Formula & Symmetry & Case & Theory & Remark & Result \\
\hline
NbSeTe & P-6m2 & P-6m2 order with 30% unlike pairs & rVV10 & doubtful & density of states within about 0.4 eV of the Fermi level 0.818 states/eV per atom \\
orthorhombic TlMg$_{10}$As & Amm2, orthorhombic & - & PBE+D3(BJ) & - & density of states within about 0.4 eV of the Fermi level 0.396 states/eV per atom \\
monoclinic Al$_{2}$In$_{4}$N$_{3}$P$_{3}$ & Cm, monoclinic & - & LDA & - & density of states within about 0.4 eV of the Fermi level 0.108 states/eV per atom \\
NbMo3S8 & Pmm2 & +2.4% biaxial strain in the (010) plane, other dimensions held & GFN1-xTB (tight binding) & doubtful: it relaxed to a cell whose proportions differ from the given one's by over 8% & density of states within about 0.4 eV of the Fermi level 0.331 states/eV per atom; energy relative to the unstrained cell 11.08 meV/atom; mean in-plane stress, positive in tension 3.892 GPa \\
HfSn3Se8 & Cmmm & at 0.5 GPa & PBEsol & doubtful: the average over energy may be far from the value at the Fermi level itself, and can even change the other way & density of states within about 0.4 eV of the Fermi level 0.360 states/eV per atom \\
trigonal MoCrN$_{2}$ & P3m1, trigonal & -3% uniaxial strain along [1-100] & TPSS & - & density of states within about 0.4 eV of the Fermi level 0.532 states/eV per atom; energy relative to the unstrained cell 12.48 meV/atom; uniaxial stress, positive in tension -14.80 GPa \\
Rh2Ni3Al10 & P4/mmm & +4.5% biaxial strain in the (001) plane, other dimensions held & r2SCAN & - & density of states within about 0.4 eV of the Fermi level 0.384 states/eV per atom \\
orthorhombic Ti$_{4}$Zr$_{5}$HfSi$_{6}$ & Amm2, orthorhombic & - & r2SCAN & - & density of states within about 0.4 eV of the Fermi level 0.539 states/eV per atom \\
Mn3Fe8Co & R32 & -0.75% uniaxial strain along [1-100] & PBEsol & - & density of states within about 0.4 eV of the Fermi level 1.271 states/eV per atom; energy relative to the unstrained cell 0.871 meV/atom; uniaxial stress, positive in tension -3.682 GPa \\
monoclinic TiHf$_{2}$N$_{3}$ & C2/m, monoclinic & -2% uniaxial strain along [001] & PBEsol & - & density of states within about 0.4 eV of the Fermi level 0.334 states/eV per atom; energy relative to the unstrained cell 5.600 meV/atom; uniaxial stress, positive in tension -8.401 GPa \\
orthorhombic W$_{3}$NbS$_{8}$ & Pmm2, orthorhombic & - & r2SCAN+SOC & - & density of states within about 0.4 eV of the Fermi level 0.214 states/eV per atom \\
orthorhombic MoW$_{2}$NbS$_{8}$ & Pmm2, orthorhombic & - & PBEsol & - & density of states within about 0.4 eV of the Fermi level 0.229 states/eV per atom \\
tetragonal Ni$_{2}$PtCo$_{9}$ & P4/mmm, tetragonal & +3% biaxial strain in the (001) plane & PBEsol & - & density of states within about 0.4 eV of the Fermi level 1.137 states/eV per atom; spin polarisation near the Fermi level -66.34 %; largest spin moment on one atom 1.692 μB; mean in-plane stress, positive in tension 7.044 GPa \\
monoclinic ordered Zr$_{0.25}$Ti$_{1.75}$N & Cm, monoclinic & - & r2SCAN & - & density of states within about 0.4 eV of the Fermi level 0.463 states/eV per atom \\
VMo4Si10 & I4/mmm & - & PBEsol & - & density of states within about 0.4 eV of the Fermi level 0.205 states/eV per atom \\
tetragonal PdNiMn$_{2}$ & P4/mmm, tetragonal & - & optB86b-vdW & - & density of states within about 0.4 eV of the Fermi level 0.705 states/eV per atom; largest spin moment on one atom 3.466 μB \\
Ta2WMoS8 & Pmm2 & -1% biaxial strain in the (010) plane & LDA & - & density of states within about 0.4 eV of the Fermi level 0.395 states/eV per atom \\
trigonal ordered PtSe$_{1.25}$Te$_{0.75}$ & P3m1, trigonal & - & r2SCAN & - & density of states within about 0.4 eV of the Fermi level 0.294 states/eV per atom \\
hexagonal Nb$_{5}$N$_{6}$ & P6$_{3}$/mcm, hexagonal & +3% biaxial strain in the (0001) plane, other dimensions held & r2SCAN & - & density of states within about 0.4 eV of the Fermi level 0.332 states/eV per atom; energy relative to the unstrained cell 39.62 meV/atom; mean in-plane stress, positive in tension 18.09 GPa \\
rhombohedral Sn$_{2}$Si$_{5}$ & R3m, rhombohedral & on the lattice of Ge2Si5 & PBE & - & density of states within about 0.4 eV of the Fermi level 0.145 states/eV per atom \\
cubic AuO$_{2}$ & Fd-3m, cubic & - & PBE+U & doubtful & density of states within about 0.4 eV of the Fermi level 0.903 states/eV per atom \\
trigonal Cr$_{4}$Mo$_{4}$CN$_{7}$ & P3m1, trigonal & - & LDA & doubtful & density of states within about 0.4 eV of the Fermi level 0.579 states/eV per atom \\
MnRu2Al & I4/mmm & -3% biaxial strain in the (001) plane & PBEsol & - & density of states within about 0.4 eV of the Fermi level 0.486 states/eV per atom; largest spin moment on one atom 2.352 μB; energy relative to the unstrained cell 31.38 meV/atom; mean in-plane stress, positive in tension -12.88 GPa \\
tetragonal VMnLiF$_{6}$ & P4$_{2}$nm, tetragonal & -0.75% biaxial strain in the (110) plane & PBEsol & - & density of states within about 0.4 eV of the Fermi level 0.448 states/eV per atom; spin polarisation near the Fermi level 100 %; largest spin moment on one atom 4.037 μB; energy relative to the unstrained cell 0.689 meV/atom; mean in-plane stress, positive in tension -1.275 GPa \\
cubic Ti$_{2}$LiSe$_{4}$ & Fd-3m, cubic & - & PBEsol & doubtful & density of states within about 0.4 eV of the Fermi level 0.539 states/eV per atom \\
Pb2CGe & Cm & -2% biaxial strain in the (100) plane & r2SCAN & doubtful & density of states within about 0.4 eV of the Fermi level 0.299 states/eV per atom \\
monoclinic ordered W$_{0.75}$Mo$_{0.25}$Te$_{2}$ & Pm, monoclinic & - & PBE+SOC & - & density of states within about 0.4 eV of the Fermi level 0.318 states/eV per atom \\
orthorhombic NiCo$_{3}$Si$_{8}$ & Cmmm, orthorhombic & -3% biaxial strain in the (001) plane & PBEsol & - & density of states within about 0.4 eV of the Fermi level 0.259 states/eV per atom; mean in-plane stress, positive in tension -11.59 GPa \\
monoclinic Al$_{3}$In$_{3}$N$_{4}$P$_{2}$ & Cm, monoclinic & - & vdW-DF-C09 & - & density of states within about 0.4 eV of the Fermi level 0.080 states/eV per atom \\
orthorhombic MnCoLi$_{6}$N$_{4}$ & I222, orthorhombic & +1.5% biaxial strain in the (001) plane & AM05 & doubtful & density of states within about 0.4 eV of the Fermi level 0.406 states/eV per atom \\
hexagonal WMo$_{2}$NbS$_{8}$ & P-6m2, hexagonal & - & LDA & doubtful & density of states within about 0.4 eV of the Fermi level 0.189 states/eV per atom \\
CrTaNbC3 & Amm2 & spins ferromagnetic & r2SCAN & doubtful & density of states within about 0.4 eV of the Fermi level 0.239 states/eV per atom; spin polarisation near the Fermi level -5.49 % \\